compound & symmetry & case & functional & remark & result \\
\hline
SnNiAuPd & P3m1 & - & DFT (LDA) & - & calculated bandgap 0.00 eV \\
Sn$_2$CdMgP$_2$As$_2$ & P1 & uniaxial strain ε = -1.5% along [100] & DFT (r2SCAN) & - & minimum optical phonon frequency ω$_{min}$ at the Γ point (imaginary modes negative) 60.91 cm⁻¹ \\
SnScAl$_2$ & P4/mmm & at the lattice parameters of Mg$_2$ScSn & DFT (r2SCAN) & - & product of resistivity and electron mean free path along the c direction 9.115 10⁻¹⁶ Ω m² \\
HgPbSSe & P63mc & - & DFT-PBEsol & without LO-TO splitting & highest-frequency Γ mode without LO–TO splitting 199 cm⁻¹ \\